First-principles data

* RuSi2 (space group Fm-3m), on the lattice of CoSi2: LDA lowest optical phonon at the zone centre (negative if imaginary) 400.1 cm⁻¹
* Al3P2As (space group P3m1): LDA lowest optical phonon at the zone centre (negative if imaginary) 78.16 cm⁻¹
* tetragonal palladium(II) fluoride: MACE-MPA-0 (machine-learned potential) lowest optical phonon at the zone centre (negative if imaginary) 69.08 cm⁻¹
* GaBPSb (space group P3m1), +1.6% biaxial strain in the (10-10) plane, other dimensions held: PET-MAD-S 1.6 (machine-learned potential) lowest optical phonon at the zone centre (negative if imaginary) 86.45 cm⁻¹
* LaLuF6 (space group P2/m): PET-MAD-S 1.6 (machine-learned potential) lowest optical phonon at the zone centre (negative if imaginary) -69.86 cm⁻¹
* phosphorus (space group Cmce): optB86b-vdW lowest optical phonon at the zone centre (negative if imaginary) 104.5 cm⁻¹
* SrMgO2 (space group Pnma): PET-OMat-S (machine-learned potential) lowest optical phonon at the zone centre (negative if imaginary) 80.02 cm⁻¹
* hafnium oxide (space group P42/nmc), at 2 GPa: LDA lowest optical phonon at the zone centre (negative if imaginary) 107.5 cm⁻¹, mean electronic relative permittivity 5.230, long-wavelength refractive index (mean over directions) 2.287, birefringence (extraordinary less ordinary index) -0.099; vs experiment: HfO2 (phase not stated) at ambient pressure: electronic permittivity = 4 (from refractive index squared), refractive index = 1.95 (infrared)
* half-Heusler LuPtBi: LAK lowest optical phonon at the zone centre (negative if imaginary) 108.0 cm⁻¹
* Hf3Co3GeSi2 (space group P-62m): SevenNet-0 (machine-learned potential) lowest optical phonon at the zone centre (negative if imaginary) 89.62 cm⁻¹
* Pt2ZnAg (space group P4/mmm), -1% biaxial strain in the (001) plane: PBEsol lowest optical phonon at the zone centre (negative if imaginary) 101.8 cm⁻¹
* Fe6PtPd (space group P4/mmm): PET-OMat-S (machine-learned potential) lowest optical phonon at the zone centre (negative if imaginary) 88.16 cm⁻¹
* TiFe5Co6 (space group P2/m): MACE-MPA-0 (machine-learned potential) lowest optical phonon at the zone centre (negative if imaginary) 118.8 cm⁻¹
* antiperovskite Sc3InC (space group Pm-3m): PBE lowest optical phonon at the zone centre (negative if imaginary) 136.6 cm⁻¹
* SnSi3 (space group P3m1), +3.6% uniaxial strain along [1-100], other dimensions held: GFN1-xTB (tight binding) lowest optical phonon at the zone centre (negative if imaginary) 59.61 cm⁻¹
* K4CdP2 (space group R-3m), -0.8% uniaxial strain along [11-20]: r2SCAN lowest optical phonon at the zone centre (negative if imaginary) 52.39 cm⁻¹
* SnSi2O6 (space group C222): PBE lowest optical phonon at the zone centre (negative if imaginary) -79.25 cm⁻¹, mean electronic relative permittivity 2.561
* Mg2AgCd (space group Fm-3m): PET-MAD-S 1.6 (machine-learned potential) lowest optical phonon at the zone centre (negative if imaginary) 79.27 cm⁻¹
* tetragonal BaTiO3 (space group P4mm), -1.5% biaxial strain in the (100) plane: LDA lowest optical phonon at the zone centre (negative if imaginary) -162.5 cm⁻¹
* rhombohedral antimony selenide (space group R-3m): SevenNet-0+D3(BJ) (machine-learned potential) lowest optical phonon at the zone centre (negative if imaginary) 38.84 cm⁻¹
* AgBiAsI (space group R3m), on the lattice of AgBiPI: LDA lowest optical phonon at the zone centre (negative if imaginary) 66.39 cm⁻¹
* Au2Ga2SbBi3 (space group Pm): MACE-MPA-0 (machine-learned potential) lowest optical phonon at the zone centre (negative if imaginary) 24.51 cm⁻¹
* VSSe, freestanding sheet, -0.5% biaxial strain in its plane: PET-OMat-S (machine-learned potential) lowest optical phonon at the zone centre (negative if imaginary) 155.3 cm⁻¹
* LaScAl2O6 (space group I-42m): SevenNet-l3i5 (machine-learned potential) lowest optical phonon at the zone centre (negative if imaginary) -196.3 cm⁻¹